At the DFT-r2SCAN level, ZnTiN2 (space group Pna21) shows a volume per atom of 12.0 Å^3/atom.
According to DFT-r2SCAN, Pt4Cu3Sn (space group I4/mmm) has a shear modulus of 65 GPa and a Young's modulus of 176 GPa.
According to DFT-r2SCAN, Ca3MoO6 (space group R-3) has a self-trapped electron level depth of 1.45 eV and a self-trapping energy EST for electrons of 0.59 eV.
At the DFT-HSE06 level, CuGa3As2Te2 (space group P-4m2) shows a theoretical smallest direct gap of 0.84 eV, a crystallographic density Dx of 5.59 g cm⁻³ and a formation energy with respect to competing phases of 17 meV/atom.
According to r²SCAN+U+rVV10, Sc7V9O24 (space group P1) has a K0 of 200 GPa.
At the DFT-r2SCAN level, a (0 0 1)-oriented surface of Y3Zr2N4 (space group C2/m) shows a WF of 3.61 eV.
At the DFT-r2SCAN level, a (0001)-oriented surface of Ca2Pd3Cu (space group R-3m) shows a surface energy γ of 1.19 J/m^2.
According to r²SCAN+rVV10, Sb3Se4 (space group C2/m) has a net magnetic moment μ of 0.00 Bohr magnetons per atom.